BaMgAu [P-6m2], K substituting for Ba (K_Ba), substitution level 1/8 | r²SCAN | N(E) within ~0.4 eV of E_F: 0.688 states/eV per atom
HfZrMoZn [P4mm], Ti substituting for Zr, 1 in 8 | GGA-PBEsol | N(E) within ~0.4 eV of E_F: 0.836 states/eV per atom
Ni2ZrGe2 [P4/nmm], Ga substituting for Ge (Ga_Ge) (5-fold site), substitution level 1/16 | rev-vdW-DF2 | N(E) within ~0.4 eV of E_F: 0.546 states/eV per atom
CaMg3Zn8 [Cm] | OFR2 | N(E) within ~0.4 eV of E_F: 0.302 states/eV per atom